formula  space group  system  functional  remark  result
alpha-MoTe2  -  Y on the Mo site (Y_{Mo})  DD-RSH-CAM  this charge state isn't settled  distance from the Y atom to its nearest neighbour, Te (charge -3) 2.90 Å; displacement of the Y atom from the lattice site (charge -3) 0.00 Å
ZnTe  F-43m  Y on Zn's site  DD-RSH-CAM  -  distance from the Y atom to its nearest neighbour, Te (charge +1) 2.86 Å; displacement of the Y atom from the lattice site (charge +1) 0.25 Å; distance from the Y atom to its nearest neighbour, Zn (charge -1) 2.82 Å; displacement of the Y atom from the lattice site (charge -1) 0.32 Å